Computed values

transition-state theory on optB88-vdW//r2SCAN+rVV10 (no better than guessing on published processes) predicts that the initial uptake of tetrakis(tert-butoxo)hafnium after the inhibitor bis(dimethylamino)dimethylsilane (100 Pa; a full layer wherever it stays) on clean Cu(111) vs. amorphous SiO2 with 4.1 OH/nm² (10 Pa precursor partial pressure) (remark: r2SCAN+rVV10 missed its lab check on sticking probabilities; first steps on ideal surfaces, not a film's selectivity; one patch of a glass that a learned potential made; the limits are for a further step that takes 1 s or no time; the slab has a lower form; this approach missed its lab check on selectivity; uptake on SiO2 may be too high) has a lower limit of log10 of the uptake rate on Cu(111) over that on SiO2 (250 °C) of 9.0, a lower limit of log10 of the uptake rate on Cu(111) over that on SiO2 (350 °C) of 6.0, a upper limit of log10 of the uptake rate on Cu(111) over that on SiO2 (250 °C) of 12.0 and a upper limit of log10 of the uptake rate on Cu(111) over that on SiO2 (350 °C) of 10.4.